Simulation summary

| Compound | Symmetry | Case | Functional | Remark | Result |
|---|---|---|---|---|---|
| InBa3O | Pm-3m, cubic | - | WC | - | lowest zone-center optical phonon frequency (negative if imaginary) 41.96 cm^-1 |
| NiZr3 | Pm-3n, cubic | - | EAM (force field) | without LO-TO splitting | highest phonon wavenumber at q = 0 (without LO–TO splitting) 335 cm^-1 |
| C4S6 | P21/c, monoclinic | at 6 GPa | PET-OMAD-S+D3(BJ) (machine-learned potential) | - | cell volume per atom 14 Å3/atom |
| Ga2SeTe2 | Imm2, orthorhombic | - | PBEsol | - | lowest zone-center optical phonon frequency (negative if imaginary) 44.00 cm^-1 |
| praseodymium oxysulfide | P-3m1, trigonal | +1% biaxial strain in the (11-20) plane | PBEsol | - | density of states within about 0.2 eV of the Fermi energy 2.399 states/eV per atom; electron spin polarization in an energy window around EF 100 %; maximum spin magnetic moment on a single atom 1.854 Bohr magnetons; E(ε) − E(0) -0.511 meV/atom; mean biaxial stress (tension positive) 1.577 GPa |
| Sn3PbMg4Ba2 | P-4m2, tetragonal | - | PBEsol+D3(BJ) | doubtful: it includes the strain energy of another functional's geometry | E_f -0.5 eV per atom |
| HgNa | Pm-3m, cubic | - | PBEsol | - | density of states within about 0.2 eV of the Fermi energy 0.407 states/eV per atom; average vF 10.70 10⁵ m/s; ΔE (vs. Cmcm phase) 17.48 meV/atom |
| Cu2La2O5 | Pbam, orthorhombic | +2.4% biaxial strain in the (001) plane | r2SCAN | - | longest Cu bond length in the first coordination shell 1.983 Å; perpendicular strain ε⊥ along the (001) normal -1.550 % |
| NbV2Ge2 | P4/mbm, tetragonal | - | HSE06 | - | theoretical bandgap energy 0.0 eV |
| Zr3Se2Te4 | P-3m1, trigonal | -2.25% biaxial strain in the (0001) plane, other dimensions held | rVV10 | - | density of states within about 0.2 eV of the Fermi energy 0.321 states/eV per atom; E(ε) − E(0) 8.661 meV/atom; mean biaxial stress (tension positive) -2.203 GPa |
| HgAg2SiO4 | I-4, tetragonal | - | r2SCAN | - | density ρ 7.759 g/cm3; average nearest-neighbour interatomic distance 1.920 Å; length of lattice vector a 5.938 Å; c 6.172 Å; average Hg-site bond length (4 nearest neighbors) 2.278 Å |
| HfVCN | R3m, rhombohedral | +1.5% uniaxial strain along [1-100] | PBEsol | - | cell volume per atom 10 Å3/atom |
| AlGa3PAs3 | P3m1, trigonal | - | r2SCAN | - | average electron effective mass 0.16 mₑ |
| Hg3MnSe4 | P-43m, cubic | spins alternating (111) planes | WC | - | maximum spin magnetic moment on a single atom 4.321 Bohr magnetons |
| SnGe3STeSe2 | Aem2, orthorhombic | - | PET-MAD-S 1.6 (machine-learned potential) | - | cell volume per atom 25 Å3/atom |
| CsSrBi | P4/nmm | at 2 GPa | LDA | - | cell volume per atom 42 Å3/atom |